DFT results

## Ag2MgSnS4 [I-4]
r²SCAN+rVV10 results
shear elastic modulus: 13 GPa
modulus of elasticity in tension: 37 GPa

## Hf3CoGe3 [C2/m]
r2SCAN results
shear elastic modulus: 83 GPa
modulus of elasticity in tension: 211 GPa

## Cu2HfSe3 [C2/m]
r²SCAN+rVV10 results
shear elastic modulus: 28 GPa
modulus of elasticity in tension: 73 GPa

## Sr2ZnSi [Amm2]
r2SCAN results
shear elastic modulus: 24 GPa
modulus of elasticity in tension: 59 GPa